Computed values

1. amorphous InGaZnO4 (cooled at 270 K/ps), O atom (bonded to 3 In; to 3 In and 1 Zn without the defect; 3.86 Å from the defect) at interstitial H (charge -1; as a hydroxyl; nearest metals Zn at 2.2 Å, Zn at 2.3 Å, In at 2.5 Å, In at 2.6 Å and In at 2.7 Å): LAK on r²SCAN geometries (remark: such values missed their lab check; a learned potential made the glass; metals trap two of the electrons, and in HSE06 such forms are almost never as stable as charge +1; includes a lasting rearrangement of the glass) C_Q(¹⁷O) 5.23 MHz